- wurtzite AlN (space group P63mc), B on Al's site next to S on N's site, charge +1, atom: Al with 3 N at 1.85 Å and 1 S at 2.26 Å, 2.3 Å from the defect: PBEsol ΔSCF on r2SCAN geometries (remark: such values missed their lab check, which had only other elements) core-level Al 2p binding-energy shift (relative to the perfect crystal) 0.58 eV
- Al2O3 on Al0.25Ga0.75N(0001), Al atom (bonded to 1 O at 1.81 Å and 3 N at 1.89 to 1.91 Å; bonded to the added O; 1.7 Å into the Al0.25Ga0.75N from the interface at the N face (000-1) of Al0.25Ga0.75N) at an N dangling bond (backed by two Ga and one Al) with O in place of the N (charge 0; 1.2 Å into the Al0.25Ga0.75N from the interface at the N face (000-1) of Al0.25Ga0.75N) in a stack: HSE06 ΔSCF (remark: atoms' shifts narrowly missed their lab check; one small model of the interface; the glass has partly ordered; the frozen core made Al's shifts 12% off in test molecules) core-level Al 2p binding-energy shift (relative to the mean line inside the Al0.25Ga0.75N without the defect) 0.42 eV
- non-crystalline Al$_{2}$O$_{3}$ layer over a non-crystalline In$_{3}$GaZn$_{2}$O$_{8}$ underlayer, Al atom (bonded to 4 O at 1.73 to 1.85 Å; 2.5 Å from the defect's centre; 5.1 Å into the amorphous Al2O3 from the interface) at an O vacancy with added F (charge +1; 5.1 Å into the amorphous Al2O3 from the interface) in a stack: HSE06 ΔSCF (remark: atoms' shifts narrowly missed their lab check; one small model of the interface; the frozen core made Al's shifts 12% off in test molecules) core-level Al 2p binding-energy shift (relative to the mean line inside the amorphous Al2O3 without the defect) 0.49 eV
- Al$_{2}$O$_{3}$ on the As-terminated In$_{0.5}$Ga$_{0.5}$As(001) surface, Al atom (bonded to 5 O at 1.78 to 1.98 Å; bonded to the added O; 1.6 Å into the amorphous Al2O3 from the interface) at an As dangling bond (backed by one Al, one Ga and one In) with added OH (charge 0; 0.6 Å into the In0.5Ga0.5As from the interface) in a stack: HSE06 ΔSCF (remark: atoms' shifts narrowly missed their lab check; one small model of the interface; the alloy is an ordered stand-in; the frozen core made Al's shifts 12% off in test molecules) core-level Al 2p binding-energy shift (relative to the same atom without the defect) 0.39 eV
- corundum (Al$_{2}$O$_{3}$), Re on the Al site (ReAl), charge +4, atom: Al with 6 O at 1.76 to 2.20 Å, 2.9 Å from the defect: r2SCAN ΔSCF (remark: such values missed their lab check, which had only other elements) core-level Al 2p binding-energy shift (relative to the perfect crystal) 2.05 eV, initial-state part of the Al 2p shift (relative to the perfect crystal) 2.09 eV, final-state (screening) part of the Al 2p shift (relative to the perfect crystal) -0.04 eV
- 4H-SiC, Al on the Si site adjacent to O on the C site (AlSi–OC), 4H polytype, charge -1, on the Si site with 4 C at 1.88 to 1.89 Å and the C site with 4 Si at 1.88 to 1.90 Å, atom: Al with 1 O at 1.91 Å and 3 C at 1.97 to 2.02 Å, part of the defect: r2SCAN ΔSCF (remark: such values missed their lab check, which had only other elements) core-level Al 2p binding-energy shift (relative to Al on Si's site at charge -1) 0.72 eV, initial-state part of the Al 2p shift (relative to Al on Si's site at charge -1) 0.80 eV, final-state (screening) part of the Al 2p shift (relative to Al on Si's site at charge -1) -0.08 eV
- non-crystalline Al$_{2}$O$_{3}$ layer over a non-crystalline InGaZnO$_{4}$ underlayer, Al atom (bonded to 4 O at 1.67 to 1.89 Å; 2.7 Å from the defect's centre; 4.1 Å into the amorphous Al2O3 from the interface) at an O vacancy with added N (charge +5; 1.8 Å into the amorphous Al2O3 from the interface) in a stack: r2SCAN ΔSCF on HSE06 geometries (remark: atoms' shifts narrowly missed their lab check; one small model of the interface; includes a wider rearrangement of the stack; an unsure alignment; atoms move off their sites; the frozen core made Al's shifts 12% off in test molecules) core-level Al 2p binding-energy shift (relative to the mean line inside the amorphous Al2O3 without the defect) 1.20 eV
- ordered Hf$_{0.5}$Zr$_{0.5}$O$_{2}$ (space group Pc), Al on the Zr site adjacent to F on the O site (AlZr–FO), polar orthorhombic phase, Hf and Zr in alternate (001) planes, charge -2, on the O site with 2 Zr at 2.04 to 2.16 Å and 1 Hf at 2.13 Å, atom: Al with 5 O at 1.90 to 1.99 Å and 1 F at 1.92 Å, part of the defect: HSE06 ΔSCF on r2SCAN geometries (remark: such values missed their lab check, which had only other elements) core-level Al 2p binding-energy shift (relative to Al on Hf's site at charge -1) 0.02 eV